Computed values

LDA run on tetragonal Sc4CS3 (No. 139), Se_S center (site 2 of 2), 1 in 12 (remark: doubtful: it includes the strain energy of another functional's geometry) finished: substitutional energy = 1.2 eV
SCAN+rVV10 run on antiperovskite Ba3SnO (No. 221), Ge_Sn center, 1 in 7 (remark: doubtful: it includes the strain energy of another functional's geometry) finished: substitutional energy = 0.8 eV
PET-OMat-S (machine-learned potential) run on L12 PtNi3 (Pm-3m), W substituting for Pt, 1 in 8 finished: substitutional energy = 0.0 eV
PET-OMAD-S (machine-learned potential) run on tetragonal MgTaRh2 (No. 123), W_Ta center, 1 in 8 finished: substitutional energy = 0.8 eV
PBEsol run on monoclinic In2Si2O7 (No. 12), Pd_In center, 1 in 6 finished: substitutional energy = 4.6 eV
PBEsol run on tetragonal Sc2VNi9 (No. 123), W_V center, 1 in 4 finished: substitutional energy = 0.4 eV
HSE06 run on PdZn7 (Fm-3m), In substituting for Zn (next to 12 Zn), 1 in 28 (remark: doubtful) finished: substitutional energy = 0.8 eV
r²SCAN+rVV10 run on bridgmanite (MgSiO3), Co_Mg center, 1 in 8 finished: substitutional energy = 4.2 eV
PBEsol run on thortveitite-type In2Ge2O7, Si_Ge center, 1 in 6 finished: substitutional energy = -3.5 eV
r²SCAN+SOC run on CrB-type NbB, Al_B center, 1 in 14 (remark: doubtful: it includes the strain energy of another functional's geometry) finished: substitutional energy = 2.6 eV
PBEsol run on tetragonal Na2H4BO4Cl (No. 129), Te_Cl center, 1 in 4 finished: substitutional energy = 4.3 eV
r2SCAN run on RhPd3Te6 (R3), Fe substituting for Pd (site 2 of 3), 1 in 12 (remark: doubtful: it includes the strain energy of another functional's geometry) finished: substitutional energy = 1.0 eV
PBEsol run on orthorhombic ordered Mg0.5Zn0.5Se (No. 26), As_Se center (site 2 of 2), 1 in 16 finished: substitutional energy = 2.5 eV
vdW-DF2 run on SrAu2ZnSn (I-4m2), Cu substituting for Zn, 1 in 5 (remark: doubtful: it includes the strain energy of another functional's geometry) finished: substitutional energy = 0.1 eV
r2SCAN run on triclinic CuPbF6 (No. 2), Al_Cu center, 1 in 4 finished: substitutional energy = -7.8 eV
BEEF-vdW run on trigonal Ti2Pd3In (No. 164), Ni_Pd center (next to 1 In, 6 Pd and 7 Ti), 1 in 18 finished: substitutional energy = 0.3 eV